{"compound": "GeSiO4", "space_group": "Cmmm", "system": "neutral Si vacancy, 24-atom cell, from the pure elements", "method": "SevenNet-0 (machine-learned potential)", "E_form [eV]": 14.53}
{"compound": "CoNi3Si8", "space_group": "Pmmm, orthorhombic", "system": "neutral point defect V_Ni (site 1 of 2), 24-atom cell, from the pure elements", "method": "GGA-PBEsol", "E_form [eV]": 2.60}
{"compound": "GaAl7N8", "space_group": "Cm, monoclinic", "system": "neutral point defect V_N (site 2 of 8), 32-atom cell, from the pure elements", "method": "LDA", "E_form [eV]": 4.94}
{"compound": "WNbS2Se2", "space_group": "P3m1, trigonal", "system": "neutral point defect Se_S (next to 3 Nb), 24-atom cell, from the pure elements", "method": "PET-MAD-S 1.6 (machine-learned potential)", "remark": "doubtful: it includes the strain energy of another functional's geometry", "E_form [eV]": 0.51}
{"compound": "GaAlN2", "space_group": "P3m1, trigonal", "system": "neutral point defect Ga_i, 32-atom cell, from the pure elements", "method": "GGA-PBE", "remark": "doubtful: it includes the strain energy of another functional's geometry", "E_form [eV]": 10.21}
{"compound": "SnSi4C3Ge2", "space_group": "P3m1, trigonal", "system": "neutral point defect V_Ge (4-fold site), 30-atom cell, from the pure elements", "method": "GGA-PBE", "E_form [eV]": 0.15}
{"compound": "B2NP", "space_group": "P3m1, trigonal", "system": "neutral point defect P_N, 36-atom cell, from the pure elements", "method": "LDA", "remark": "doubtful: it includes the strain energy of another functional's geometry", "E_form [eV]": 0.49}
{"compound": "AgCu7O4", "space_group": "C2/m, monoclinic", "system": "neutral point defect V_Cu (site 4 of 4), 36-atom cell, from the pure elements", "method": "GGA-PBEsol", "E_form [eV]": 0.74}
{"compound": "GeSb2Se4", "system": "neutral point defect Se_Ge in a sheet, 28-atom cell, from the pure elements", "method": "PET-OMat-S (machine-learned potential)", "remark": "doubtful: it includes the strain energy of another functional's geometry", "E_form [eV]": 1.05}
{"compound": "BaSrNb2O6", "space_group": "P4/mmm, tetragonal", "system": "neutral point defect V_Nb, 30-atom cell, from the pure elements", "method": "GGA-PBEsol", "E_form [eV]": 2.81}
{"compound": "spinel ZnGa2O4", "space_group": "Fd-3m", "system": "neutral Ga vacancy, 28-atom cell, from the pure elements", "method": "GGA-PBEsol", "E_form [eV]": 9.13}
{"compound": "MnGa4", "space_group": "Im-3m, cubic", "system": "neutral point defect C_i, 30-atom cell, Ga-rich", "method": "GGA-PBEsol", "E_form [eV]": 2.74}
{"compound": "zinc-blende AlAs", "space_group": "F-43m, cubic", "system": "neutral point defect As_i, 54-atom cell, As-rich", "method": "PBE+D3", "remark": "doubtful: it includes the strain energy of another functional's geometry", "E_form [eV]": 3.16}
{"compound": "W2Mo2GeSi7", "space_group": "Pm, monoclinic", "system": "neutral point defect V_Si (site 1 of 7), 24-atom cell, from the pure elements", "method": "GGA-PBEsol", "E_form [eV]": 2.89}
{"compound": "CoSbS", "space_group": "P2_13, cubic", "system": "neutral point defect S_Co, 24-atom cell, from the pure elements", "method": "LDA", "remark": "doubtful: it includes the strain energy of another functional's geometry", "E_form [eV]": 1.32}
{"compound": "InAlO3", "space_group": "R3c", "system": "neutral F interstitial, 40-atom cell, from the pure elements", "method": "LDA", "remark": "doubtful: it includes the strain energy of another functional's geometry", "E_form [eV]": 0.93}